Computed values

formula & symmetry & system & method & result \\
\hline
hexagonal Ru$_{5}$Ni & P$\bar{6}$m2 & uniaxial [1$\bar{1}$00] strain of +2.4% & PET-OMat-S (machine-learned potential) & energy relative to the unstrained cell 9.308 meV/atom; uniaxial stress, positive in tension 9.127 GPa \\
Th3P4-type Zr$_{3}$N$_{4}$ & - & under biaxial strain of +1% in the (110) plane & GAM & energy relative to the unstrained cell 1.015 meV/atom; mean in-plane stress, positive in tension 1.903 GPa \\
trigonal CsKZrF$_{6}$ & P312 & under biaxial strain of -3% in the (10$\bar{1}$0) plane & PBEsol & energy relative to the unstrained cell 2.708 meV/atom; mean in-plane stress, positive in tension -0.638 GPa \\
tetragonal GaAs & P4$_{2}$/mnm & under biaxial strain of +1.2% in the (001) plane & r2SCAN+D4 & energy relative to the unstrained cell 2.914 meV/atom; mean in-plane stress, positive in tension 1.600 GPa \\
ZnO & F-43m & -1.6% uniaxial strain along [110] & r²SCAN & energy relative to the unstrained cell 1.112 meV/atom; uniaxial stress, positive in tension -1.895 GPa \\
tetragonal ordered BeSn$_{0.5}$Si$_{0.5}$As$_{2}$ & I$\bar{4}$ & under biaxial strain of -0.8% in the (110) plane & r2SCAN+rVV10 & energy relative to the unstrained cell 1.452 meV/atom; mean in-plane stress, positive in tension -1.440 GPa \\
monoclinic Ag$_{2}$ZnSnS$_{4}$ & Pc & under biaxial strain of +1.5% in the (001) plane & PBEsol & energy relative to the unstrained cell 2.774 meV/atom; mean in-plane stress, positive in tension 1.337 GPa \\
In2Al5P3As4 & R3m & -1.5% uniaxial strain along [0001] & r²SCAN & energy relative to the unstrained cell 2.219 meV/atom; uniaxial stress, positive in tension -2.027 GPa \\
InGa3As3N & Pm & +2.4% uniaxial strain along [001] & HSE06 & energy relative to the unstrained cell 4.681 meV/atom; uniaxial stress, positive in tension 2.987 GPa \\
magnesite (MgCO$_{3}$) & - & -4.5% [1$\bar{1}$00] uniaxial strain, lateral dimensions fixed & PET-OMat-S+D3(BJ) (machine-learned potential) & energy relative to the unstrained cell 16.96 meV/atom; uniaxial stress, positive in tension -13.28 GPa \\
akimotoite (MgSiO$_{3}$) & R$\bar{3}$ & +1.5% [1$\bar{1}$00] uniaxial strain, lateral dimensions fixed & rigid-ion Morse (force field) & energy relative to the unstrained cell 2.208 meV/atom; uniaxial stress, positive in tension 4.898 GPa \\
AlN & - & under biaxial strain of -0.8% in the (11$\bar{2}$0) plane & MEAM (force field) & energy relative to the unstrained cell 1.104 meV/atom; mean in-plane stress, positive in tension -1.766 GPa \\